Simulation summary

At the r2SCAN meta-GGA level, ZrPd$_6$Zn$_5$ [Cmmm] shows an average partial charge on zirconium by Bader partitioning of 1.75 e, an average partial charge on palladium by Bader partitioning of -0.60 e and an average partial charge on zinc by Bader partitioning of 0.37 e.

According to r2SCAN meta-GGA, V$_5$Ni$_4$Pd [P4/mmm] has an average partial charge on vanadium by Bader partitioning of 0.83 e, an average partial charge on nickel by Bader partitioning of -0.83 e and an average partial charge on palladium by Bader partitioning of -0.85 e.

At the r2SCAN meta-GGA level, Cr$_3$Ni [Cmmm] shows an average partial charge on chromium by Bader partitioning of 0.18 e and an average partial charge on nickel by Bader partitioning of -0.53 e.

According to r2SCAN meta-GGA, CrCoAl$_5$ [P4/mmm] has an average partial charge on chromium by Bader partitioning of 0.12 e, an average partial charge on cobalt by Bader partitioning of -3.99 e and an average partial charge on aluminum by Bader partitioning of 0.77 e.

According to r2SCAN meta-GGA, Ca$_2$MgBiN [P4/mmm] has an average partial charge on calcium by Bader partitioning of 1.38 e, an average partial charge on magnesium by Bader partitioning of 1.59 e, an average partial charge on bismuth by Bader partitioning of -2.10 e and an average partial charge on nitrogen by Bader partitioning of -2.25 e.

According to r2SCAN meta-GGA, La$_2$Zn$_5$Ge [Cmcm] has an average partial charge on lanthanum by Bader partitioning of 1.45 e, an average partial charge on zinc by Bader partitioning of -0.34 e and an average partial charge on germanium by Bader partitioning of -1.22 e.

According to r2SCAN meta-GGA, Mn6Rh5Pt [Immm] has an average partial charge on manganese by Bader partitioning of 0.86 e, an average partial charge on rhodium by Bader partitioning of -0.79 e and an average partial charge on platinum by Bader partitioning of -1.17 e.

According to r2SCAN meta-GGA, In$_4$GaSn [C2/m] has an average partial charge on indium by Bader partitioning of 0.07 e, an average partial charge on gallium by Bader partitioning of -0.13 e and an average partial charge on tin by Bader partitioning of -0.14 e.

According to r2SCAN meta-GGA, La$_{12}$ZnSn$_3$ [P4/mmm] has an average partial charge on lanthanum by Bader partitioning of 0.58 e, an average partial charge on zinc by Bader partitioning of -1.44 e and an average partial charge on tin by Bader partitioning of -1.84 e.

According to r2SCAN+rVV10, Rb$_3$Sc$_3$HfSe$_8$ [R$\bar{3}$m] has an average partial charge on rubidium by Bader partitioning of 0.80 e, an average partial charge on scandium by Bader partitioning of 1.82 e, an average partial charge on hafnium by Bader partitioning of 2.13 e and an average partial charge on selenium by Bader partitioning of -1.25 e.

At the r2SCAN meta-GGA level, Zr$_3$Cu$_4$ [I4/mmm] shows an average partial charge on zirconium by Bader partitioning of 1.05 e and an average partial charge on copper by Bader partitioning of -0.72 e.

According to r2SCAN meta-GGA, LaScS$_3$ [Pnma] has an average partial charge on lanthanum by Bader partitioning of 1.94 e, an average partial charge on scandium by Bader partitioning of 1.86 e and an average partial charge on sulfur by Bader partitioning of -1.27 e.

At the r2SCAN meta-GGA level, YInSn$_2$ [I4/mmm] shows an average partial charge on yttrium by Bader partitioning of 1.49 e, an average partial charge on indium by Bader partitioning of -0.28 e and an average partial charge on tin by Bader partitioning of -0.61 e.

At the r2SCAN meta-GGA level, Zn$_4$As$_2$P [Fd$\bar{3}$m] shows an average partial charge on zinc by Bader partitioning of 0.62 e, an average partial charge on arsenic by Bader partitioning of -0.82 e and an average partial charge on phosphorus by Bader partitioning of -0.84 e.

At the r2SCAN+rVV10 level, CsAg2NbBr8 [P-1] shows an average partial charge on cesium by Bader partitioning of 0.87 e, an average partial charge on silver by Bader partitioning of 0.51 e, an average partial charge on niobium by Bader partitioning of 2.14 e and an average partial charge on bromine by Bader partitioning of -0.50 e.

According to r2SCAN+rVV10, Rb$_3$AsS$_3$ [P2$_1$3] has an average partial charge on rubidium by Bader partitioning of 0.81 e, an average partial charge on arsenic by Bader partitioning of 0.73 e and an average partial charge on sulfur by Bader partitioning of -1.05 e.